Calculated properties

compound; case; functional; remark; Zn 2p3/2 BE (vs. E_vac of the adsorbate-free surface, one-point calibration to experiment) [eV]
a-InGaZnO4 functionalized with OH at 6.9 groups/nm²; "surface Zn atom (bonded to 4 O; 2.5 Å below the adsorbate-free surface's top heavy atom) beside the adsorbed product of the step O-AlMe2* + H2O → O-AlMe(OH)* + CH4 (earlier: AlMe3 monomer binds at O-H and loses Me as CH4), coverage 0.86 per nm²"; HSE06 ΔSCF on r2SCAN+rVV10 geometries; "its lab check passed, but had no case like this; one small patch, and a learned potential made the glass; the surface is metastable, as it has a lower form; its calibration, in a metal, may not carry over; the product may have lower forms"; 1026.11